Calculated properties

r²SCAN+rVV10 gives the Nd₄O₅Se (011̄2) surface in P3̄m1 a surface energy of 0.9 J/m².
DFT-r2SCAN predicts that Ag₂LiSb in Fm3̄m has a volume of 19 Å³ per atom.